Calculated properties

Q: What does r2SCAN give for cubic Mn3As2 [Pn-3m, No. 224]?
A: The density is 5.14 g/cm³ and the E_coh per atom is 3.41 eV per atom.

Task: estimate the HSE06 result for Ca2SiI6 [R-3].
Answer: computed energy band gap 3.64 eV